Calculations on a thin film exposing the (001) face of Zn$_{2}$Au$_{2}$Ni (about 11 Å thick, orientation given in the ordered crystal's axes, with magnesium in place of the outermost zinc) with LDA yield a near-Fermi-level density of states (DOS, window half-width ≈ 0.2 eV) of 0.448 states/eV per atom.

Calculations on a Fe$_{2}$NiSe$_{4}$(001) slab in C2/m (film thickness 10.4 Å) with PBEsol yield a near-Fermi-level density of states (DOS, window half-width ≈ 0.2 eV) of 0.920 states/eV per atom, a DOS spin polarization near E$_{F}$ of -20.26 % and a largest on-site spin moment of 2.093 μ_B.

Calculations on Ag$_{2}$V$_{3}$ in I4/mmm with HISS yield a near-Fermi-level density of states (DOS, window half-width ≈ 0.2 eV) of 0.502 states/eV per atom.

Calculations on a thin film exposing the (100) face of GaRuMg (about 10 Å thick, orientation given in the ordered crystal's axes, with indium in place of the outermost gallium) with HISS yield a near-Fermi-level density of states (DOS, window half-width ≈ 0.2 eV) of 0.379 states/eV per atom.

With WC, we obtain for an Al$_{2}$Au$_{8}$Mg(110) slab in C2/m (film thickness 7.7 Å) (remark: doubtful) a near-Fermi-level density of states (DOS, window half-width ≈ 0.2 eV) of 0.288 states/eV per atom.

With r2SCAN, we obtain for a CoRh$_{2}$Ru(110) slab in P4/mmm (film thickness 3.7 Å) a near-Fermi-level density of states (DOS, window half-width ≈ 0.2 eV) of 0.916 states/eV per atom, a DOS spin polarization near E$_{F}$ of -6.64 % and a largest on-site spin moment of 2.232 μ_B.

Calculations on an ordered W$_{0.5}$Mo$_{0.5}$C(100) slab in Imm2 (film thickness 4.3 Å) with HSE06 yield a near-Fermi-level density of states (DOS, window half-width ≈ 0.2 eV) of 0.496 states/eV per atom.

Calculations on the (11-20) surface of V2ZnN in R-3m (8.6 Å film) with r2SCAN yield a near-Fermi-level density of states (DOS, window half-width ≈ 0.2 eV) of 0.663 states/eV per atom.

Calculations on the (110) surface of Nb3V in Fm-3m (6.8 Å film) with r2SCAN yield a near-Fermi-level density of states (DOS, window half-width ≈ 0.2 eV) of 1.381 states/eV per atom.

With r2SCAN, we obtain for the (001) surface of Au6Sn2Bi in C2/c (14.0 Å film) a near-Fermi-level density of states (DOS, window half-width ≈ 0.2 eV) of 0.331 states/eV per atom.

Calculations on an AlScYMg(110) slab in F$\bar{4}$3m (film thickness 10.0 Å) with vdW-DF3-opt2 yield a near-Fermi-level density of states (DOS, window half-width ≈ 0.2 eV) of 0.996 states/eV per atom.

With PBEsol, we obtain for a Pt$_{5}$Co(10$\bar{1}$0) slab in P$\bar{6}$2m (film thickness 4.1 Å) a near-Fermi-level density of states (DOS, window half-width ≈ 0.2 eV) of 1.708 states/eV per atom, a DOS spin polarization near E$_{F}$ of -29.79 % and a largest on-site spin moment of 2.076 μ_B.

With r2SCAN, we obtain for a Pd$_{2}$Ca$_{5}$(001) slab in C2/c (film thickness 11.3 Å) a near-Fermi-level density of states (DOS, window half-width ≈ 0.2 eV) of 0.593 states/eV per atom.

Calculations on AuCo$_{2}$Hf$_{2}$ in P4/mbm with r2SCAN yield a near-Fermi-level density of states (DOS, window half-width ≈ 0.2 eV) of 0.899 states/eV per atom.

Calculations on an AuPt(101) slab in P4/nmm (film thickness 10.6 Å) with HSE06 yield a near-Fermi-level density of states (DOS, window half-width ≈ 0.2 eV) of 0.412 states/eV per atom.

With HSE06, we obtain for an InPd(001) slab in P2$_{1}$3 (film thickness 7.8 Å) (remark: doubtful) a near-Fermi-level density of states (DOS, window half-width ≈ 0.2 eV) of 0.249 states/eV per atom.

Calculations on the (10-10) surface of Ta2RuN3 in P-62m (13.3 Å film) with HSE12 yield a near-Fermi-level density of states (DOS, window half-width ≈ 0.2 eV) of 0.240 states/eV per atom.

Calculations on the (11-20) surface of ZrNbAlC in P-6m2 (6.3 Å film) with SOGGA yield a near-Fermi-level density of states (DOS, window half-width ≈ 0.2 eV) of 0.651 states/eV per atom.

With HSE06, we obtain for a GaAu$_{2}$Zr(110) slab in Fm$\bar{3}$m (film thickness 9.3 Å) a near-Fermi-level density of states (DOS, window half-width ≈ 0.2 eV) of 0.554 states/eV per atom.

Calculations on a ZnHf$_{5}$(010) slab in Cmmm (film thickness 12.9 Å) with r2SCAN yield a near-Fermi-level density of states (DOS, window half-width ≈ 0.2 eV) of 1.283 states/eV per atom.

With r2SCAN+SOC, we obtain for Cu$_{4}$Au in I4/m a near-Fermi-level density of states (DOS, window half-width ≈ 0.2 eV) of 0.286 states/eV per atom.

Calculations on a Ni$_{8}$PtCo$_{4}$(110) slab in C2/m (film thickness 9.6 Å) with r2SCAN yield a near-Fermi-level density of states (DOS, window half-width ≈ 0.2 eV) of 0.952 states/eV per atom, a DOS spin polarization near E$_{F}$ of -69.76 % and a largest on-site spin moment of 2.207 μ_B.

Calculations on the (001) surface of Ta3Nb2C5 in Immm (15.7 Å film) with HSE06 yield a near-Fermi-level density of states (DOS, window half-width ≈ 0.2 eV) of 0.284 states/eV per atom.

With HSE06, we obtain for an Ag$_{2}$BaGe$_{2}$(100) slab in I4/mmm (film thickness 4.6 Å) a near-Fermi-level density of states (DOS, window half-width ≈ 0.2 eV) of 0.565 states/eV per atom.

With r2SCAN+SOC, we obtain for Ga$_{2}$GeBi in I$\bar{4}$2d a near-Fermi-level density of states (DOS, window half-width ≈ 0.2 eV) of 0.452 states/eV per atom.

With HISS+SOC, we obtain for a (110) film of Sc2PtPd (about 9 Å thick, with Ru for the outermost Pd) (remark: doubtful) a near-Fermi-level density of states (DOS, window half-width ≈ 0.2 eV) of 0.393 states/eV per atom.

With r2SCAN+SOC, we obtain for a Ga$_{2}$Au$_{2}$Y(100) slab in I4/mmm (film thickness 4.0 Å) a near-Fermi-level density of states (DOS, window half-width ≈ 0.2 eV) of 0.579 states/eV per atom.

Calculations on a WP$_{2}$(100) slab in Cmc2$_{1}$ (film thickness 7.9 Å) with r2SCAN yield a near-Fermi-level density of states (DOS, window half-width ≈ 0.2 eV) of 0.725 states/eV per atom.

With HSE06, we obtain for the (10-10) facet of Y2MnGa3 in P6_3/mmc (14.3 Å slab) a near-Fermi-level density of states (DOS, window half-width ≈ 0.2 eV) of 0.347 states/eV per atom, a DOS spin polarization near E$_{F}$ of 29.12 % and a largest on-site spin moment of 4.202 μ_B.

Calculations on Y2ScRh3 in Cmmm with HISS (remark: doubtful) yield a near-Fermi-level density of states (DOS, window half-width ≈ 0.2 eV) of 0.281 states/eV per atom.

With HSE06, we obtain for a ZnPd$_{6}$La$_{2}$(10$\bar{1}$1) slab in P$\bar{3}$m1 (film thickness 7.6 Å) a near-Fermi-level density of states (DOS, window half-width ≈ 0.2 eV) of 0.249 states/eV per atom.

Calculations on Al$_{4}$RhRu$_{3}$ in P4/mmm with PBEsol yield a near-Fermi-level density of states (DOS, window half-width ≈ 0.2 eV) of 0.608 states/eV per atom, a polycrystalline shear modulus in the Voigt-Reuss-Hill approximation of 115.3 GPa, a Hill-averaged Young's modulus of 294.2 GPa, a C11 of 342.1 GPa, a C12 of 160.2 GPa and a C13 of 151.9 GPa.